DFT results

compound  case  theory  remark  infrared intensity gained (per cell, as that of one line of the same height) [km/mol]
clean Si(111)-(2×2) adatom surface  gain peak (mostly the symmetric Si-H stretch of SiH3 bonded to Si) in the infrared difference spectrum (after less before, reacting groups only, field normal to the surface, 20 cm-1 line width) of the step SiH4(g) → SiH3* + H* (at an adatom and the nearest rest atom (bare Si and bare Si)), 1.5 nm² cell  r2SCAN+rVV10  not checked against measurements; the product may have lower forms  19